DFT results

HSE06 run on NiPtAl4 (space group P4/mmm) finished: density of states within about 0.4 eV of the Fermi level = 0.333 states/eV per atom
HSE06 run on SrY3In4 (space group P4/mmm), neutral Sr vacancy, 32-atom cell finished: density of states within about 0.4 eV of the Fermi level = 0.492 states/eV per atom
HSE06 run on TaNb2SiC4 (space group P3m1), B replacing C (next to 3 Nb and 1 Si), 1 in 16 finished: density of states within about 0.4 eV of the Fermi level = 0.302 states/eV per atom
r2SCAN run on In3Se2 (space group R-3m) finished: density of states within about 0.4 eV of the Fermi level = 0.255 states/eV per atom
PBEsol run on Fe2Ir9Ni (space group P4/mmm) finished: density of states within about 0.4 eV of the Fermi level = 1.195 states/eV per atom
PBEsol run on Ti5Ge3N (space group P63/mcm), neutral Ti vacancy (8-fold site), 36-atom cell finished: density of states within about 0.4 eV of the Fermi level = 0.623 states/eV per atom
PBEsol run on Gd2Ir2O7 (space group Fd-3m), neutral O self-interstitial, 44-atom cell finished: density of states within about 0.4 eV of the Fermi level = 0.418 states/eV per atom, spin polarisation near the Fermi level = 1.38 %, net spin moment of the cell = 55.91 μB, largest spin moment on one atom = 6.843 μB
PBEsol run on Li3Ti4O8 (space group C2/m), Hf replacing Ti (site 1 of 3), 12.5% Hf finished: density of states within about 0.4 eV of the Fermi level = 0.255 states/eV per atom
r²SCAN+SOC run on NbGe2 (space group P6422), W substituting for Nb, 1 in 9 finished: density of states within about 0.4 eV of the Fermi level = 0.330 states/eV per atom
PBEsol+D3(BJ) run on Au (space group I4/mmm) finished: density of states within about 0.4 eV of the Fermi level = 0.248 states/eV per atom
r2SCAN run on Sn5Si2Ge7 (space group R3m), neutral Sn vacancy (site 5 of 5), 42-atom cell (remark: doubtful: a label or description may not fit the structure that was computed) finished: density of states within about 0.4 eV of the Fermi level = 0.187 states/eV per atom
TM run on Rh2NiInB (space group P4/mmm), neutral In vacancy, 30-atom cell finished: density of states within about 0.4 eV of the Fermi level = 0.709 states/eV per atom
PBEsol run on Sr2Pt3AgSb4 (space group C222), K replacing Sr, 1 in 6 finished: density of states within about 0.4 eV of the Fermi level = 0.396 states/eV per atom
PBEsol run on Fe2Pt3Ni3 (space group Pmmm), neutral B interstitial, 32-atom cell finished: density of states within about 0.4 eV of the Fermi level = 0.943 states/eV per atom, spin polarisation near the Fermi level = -49.79 %, net spin moment of the cell = 35.74 μB, largest spin moment on one atom = 3.080 μB
HSE06 run on AgCu7 (space group Cmmm), neutral interstitial C atom, 32-atom cell finished: density of states within about 0.4 eV of the Fermi level = 0.229 states/eV per atom
r2SCAN run on LaRhNiSnSb (space group P4/nmm), neutral Rh-on-Sb antisite defect, 30-atom cell finished: density of states within about 0.4 eV of the Fermi level = 0.629 states/eV per atom
r2SCAN run on W4Mo3 (space group C2/m), neutral W vacancy (next to 4 Mo and 4 W), 28-atom cell finished: density of states within about 0.4 eV of the Fermi level = 0.506 states/eV per atom
r²SCAN+rVV10 run on PtAu3 (space group Pmm2), neutral interstitial C atom, 32-atom cell finished: density of states within about 0.4 eV of the Fermi level = 0.368 states/eV per atom
r²SCAN+SOC run on Si3GeSn2 (space group P3m1), neutral Si-on-Sn antisite defect (site 4 of 4), 36-atom cell finished: density of states within about 0.4 eV of the Fermi level = 0.164 states/eV per atom
HSE06 run on hexagonal Pd2Ge, Bi replacing Ge (site 1 of 2), 5.56% Bi finished: density of states within about 0.4 eV of the Fermi level = 0.170 states/eV per atom
r2SCAN run on Pt3NiAl4 (space group P4/mmm), neutral Pt vacancy (14-fold site), 32-atom cell finished: density of states within about 0.4 eV of the Fermi level = 0.341 states/eV per atom
HSE06 run on In3SbSe2 (space group I4/mmm), neutral Se self-interstitial, 30-atom cell finished: density of states within about 0.4 eV of the Fermi level = 0.268 states/eV per atom
r²SCAN-L run on Sc3P (space group Pnma), Mg replacing Sc (3-fold site), 1 in 24 finished: density of states within about 0.4 eV of the Fermi level = 0.996 states/eV per atom
r2SCAN run on IrPtB4 (space group Pmm2) finished: density of states within about 0.4 eV of the Fermi level = 0.310 states/eV per atom, energy of mixing from IrB2 and PtB2 in the Pmmn structure = 19.27 meV/atom
LDA run on MgLa3Al2 (space group P-3m1) finished: density of states within about 0.4 eV of the Fermi level = 0.765 states/eV per atom
r²SCAN+D3(BJ)-ATM run on Zr6NO (space group R32), S replacing O, 1 in 4 finished: density of states within about 0.4 eV of the Fermi level = 0.644 states/eV per atom
r²SCAN+SOC run on NaCl-type GaTe, S replacing Te, 1 in 27 (remark: doubtful) finished: density of states within about 0.4 eV of the Fermi level = 0.440 states/eV per atom
BEEF-vdW run on tetragonal YC2 (space group I4/mmm), Ba substituting for Y, 1 in 8 finished: density of states within about 0.4 eV of the Fermi level = 0.271 states/eV per atom
r²SCAN+rVV10 run on Mg3Ir2RhSn3 (space group P-62m), neutral Rh-on-Ir antisite defect, 27-atom cell finished: density of states within about 0.4 eV of the Fermi level = 0.413 states/eV per atom
PBEsol run on AuCuSn2 (space group P1) finished: density of states within about 0.4 eV of the Fermi level = 0.370 states/eV per atom
v2-sregTM run on LaAuCu4 (space group F-43m), Ag replacing Au, 1 in 4 finished: density of states within about 0.4 eV of the Fermi level = 0.467 states/eV per atom
r²SCAN+SOC run on Zr2Si (space group I4/mcm), Sn replacing Zr, 1 in 16 finished: density of states within about 0.4 eV of the Fermi level = 0.525 states/eV per atom